4H-silicon carbide, rhenium dopant on a silicon site, 4H polytype, charge +1, spin 1, on the quasi-cubic site of Si, about C3v symmetry, nucleus: C with 3 Si at 1.89 to 1.91 Å and 1 Re at 1.97 Å, 1.97 Å from the atom with the most spin, mean of 3 alike by HSE06 -> isotropic ¹³C hyperfine coupling a -12.8 MHz, axial ¹³C hyperfine coupling b (A∥ = a + 2b) -1.04 MHz, net spin on the atom (in its Voronoi cell) 0.044 electrons, net s spin on the atom (in its PAW sphere) -0.004 electrons, net p spin on the atom (in its PAW sphere) -0.004 electrons
C (Fd-3m), Be on C's site next to a vacancy of C, charge -2, spin 1, about C3v symmetry, nucleus: C with 3 C at 1.51 to 1.52 Å, with the most spin, mean of 3 alike by PBEsol on HSE06 geometries -> isotropic ¹³C hyperfine coupling a 106 MHz, axial ¹³C hyperfine coupling b (A∥ = a + 2b) 22.6 MHz, net spin on the atom (in its Voronoi cell) 0.426 electrons